First-principles data

- Al(acac) adsorbed on Al/Co-terminated CoAl(110), acac: acetylacetonate: rev-vdW-DF2 shortest Al–Co bond length between adsorbate and surface 2.34 angstrom, shortest Al(adsorbate)–Al(surface) bond length 2.80 angstrom, longest carbon-carbon bond length in the adsorbate 1.49 angstrom, Al-O bond length of the adsorbed species 1.84 angstrom, C-O bond length of the adsorbed species 1.30 angstrom